Within LDA, LuMgNO in P4/mmm is found to have a volume of 11.4 Å³/atom.